Calculated properties

With DD-r²SCANH, we obtain for LiCl3 (R-3m) a calculated VBM–CBM gap of 4.25 eV.